AuCIrY₂ [P4/mmm, No. 123] was studied in DFT (r2SCAN), where its closest Ir–C contact distance equals 1.92 angstrom, its closest Y–C contact distance equals 2.50 angstrom and its closest Y–Au contact distance equals 3.15 angstrom. Within r2SCAN+rVV10, LiMn3Se2S4 [P-3m1] is found to have a mean atomic volume of 18.0 Å3/atom. Within DFT (r2SCAN), AlCoGa₄ [I4/mcm, No. 140] is found to have a bulk modulus B of 101 GPa. Within DFT (r2SCAN), Al₄HfPd₂Sc [Amm2, No. 38] is found to have an average Bader volume of Sc of 11.6 Å³, an average Bader volume of Hf of 16.0 Å³, an average Bader volume of Pd of 29.7 Å³ and an average Bader volume of Al of 12.1 Å³. Cd2Sn2AsP3 [C2] was studied in r2SCAN+rVV10, where its bulk modulus B equals 65 GPa. ordered SrAg₂Sn₁.₅Ge₀.₅ [P4̄m2, No. 115] was studied in DFT (r2SCAN), where its N_4d(E_F) of Sr in states/(eV·Sr atom) equals 0.37, its N_4d(E_F) of Ag in states/(eV·Ag atom) equals 0.080, its N_5s(E_F) of Sn in states/(eV·Sn atom) equals 0.047, its N_5p(E_F) of Sn in states/(eV·Sn atom) equals 0.64, its N_4s(E_F) of Ge in states/(eV·Ge atom) equals 0.080 and its N_4p(E_F) of Ge in states/(eV·Ge atom) equals 0.47. Within DFT (r2SCAN), ordered Hf₀.₅Zr₀.₅Fe [P4/mmm, No. 123] is found to have a largest magnetic moment from the spin density integrated over an atomic sphere of 1.25 μB and an energy of the most stable non-altermagnetic spin configuration with respect to the most stable altermagnetic one of -46 meV per magnetic atom. Within r2SCAN+rVV10 shifted to the HSE06 gap, NH4N2SO2F5 [P21/m] is found to have a long-wavelength index of refraction of 1.56, a high-frequency relative permittivity of 2.44, a refractive index n (λ = 589 nm) of 1.58, a Δn(λ → ∞) of 0.207, a birefringence value (Δn) at λ = 589 nm of 0.229 and a ν_d of 43. HoPd₂Si₂ [I4/mmm, No. 139] was studied in DFT (r2SCAN), where its first-neighbor distance r(Si–Si) equals 2.31 angstrom, its closest Pd–Si contact distance equals 2.45 angstrom and its closest Ho–Si contact distance equals 3.13 angstrom. Within DFT (r2SCAN), Al₂Au₃Pd₂ [C2/m, No. 12] is found to have a C46 of 0.5 GPa. Within DFT (r2SCAN), Ba₂Ge₅N₈ [Pmn2₁, No. 31] is found to have a ΔE_hull of 0.0 meV/atom, a cohesive energy E_c of 4.62 eV atom⁻¹ and a volumetric mass density of 5.74 g/cm^3. Hf2Ni3CuIn2 [P3m1] was studied in DFT (r2SCAN), where its occupation n_5d per Hf atom equals 3.1, its occupied Hf 5d band centre relative to E_F equals -2.48 eV, its occupation n_3d per Ni atom equals 8.8, its occupied Ni 3d band centre relative to E_F equals -2.01 eV, its occupation n_3d per Cu atom equals 9.6 and its occupied Cu 3d band centre relative to E_F equals -3.58 eV. Within hybrid DFT (HSE06), CuMgP [P6₃mc, No. 186] is found to have a calculated band gap of 1.00 eV. SrRuGe3 [P63/mmc] was studied in DFT (r2SCAN), where its closest Ru–Ge contact distance equals 2.53 angstrom and its closest Sr–Ge contact distance equals 3.09 angstrom. Within DFT (r2SCAN), O₆Pt₂Rb₃ [R3̄, No. 148] is found to have an average Bader volume of Rb of 26.4 Å³, an average Bader volume of Pt of 13.5 Å³ and an average Bader volume of O of 15.2 Å³. Within DFT (r2SCAN), PbU [I4₁/amd, No. 141] is found to have a volumetric mass density of 12.6 g/cm^3. Measurements on PbU (I41/amd) find a density of 13.27 g/cm³ (tetragonal, related to α-ThSi2, X-ray density, X-ray powder diffraction). Within DFT (r2SCAN), Zr5In2Ge2 [Cmce] is found to have a Drude plasma frequency of 2.40 eV, a v_F,rms of 2.95 ×10⁵ m/s, a ρ_0λ product of 27.3 ×10⁻¹⁶ Ω m², a lowest plasma frequency ω_p of 1.28 eV, an ω_p,max of 2.87 eV and a ρλ product along the best axis of 19.7 ×10⁻¹⁶ Ω m². Ge₂KO₉V₃ [P6₃/mmc, No. 194] was studied in r2SCAN+U, where its K/μ equals 2.06, its longitudinal wave velocity equals 6.66 km s⁻¹, its shear wave velocity equals 3.62 km s⁻¹, its Debye velocity equals 4.03 km s⁻¹, its T_Debye equals 503 K and its minimum phonon thermal conductivity equals 1.4 W/m-K. Within DFT (r2SCAN), InKMo₂O₈ [Pnma, No. 62] is found to have a mean atoms-in-molecules (AIM) charge on K of 0.90 e, a mean atoms-in-molecules (AIM) charge on In of 2.11 e, a mean atoms-in-molecules (AIM) charge on Mo of 2.74 e and a mean atoms-in-molecules (AIM) charge on O of -1.06 e. Hf2ZrNi4P4 [Pm] was studied in DFT (r2SCAN), where its lightness (L*) equals 75, its a* equals -1, its b* equals 3 and its CIELAB chroma C* equals 3. Within DFT (r2SCAN), Cu2GaAlSe4 [I-4] is found to have a bulk modulus B of 71 GPa. HfVO4F [C2/m] was studied in DFT (r2SCAN), where its electron DOS mass m_de equals 1.9 m0, its CB effective density of states at 300 K equals 6.7e+19 cm⁻³, its spacing of the two lowest CBs equals 0.19 eV, its effective mass of holes equals 8.6 m0, its m_h* (DOS) equals 15 m0 and its effective density of states in the valence band at 300 K equals 1.4e+21 cm⁻³. Within r2SCAN+rVV10, C₈H₁₈Cl₆N₁₀P₆ [P1̄, No. 2] is found to have an electron effective mass along a direction 13° from [110] of 1.3 m0, an electron mass 13° off the ab-plane normal of 3.9 m0 and an electron effective mass along a direction 3° from [11̄0] of 19 m0. thomsenolite (NaCaAlF₆·H₂O) was studied in DFT (r2SCAN), where its effective mass of electrons equals 0.56 m0.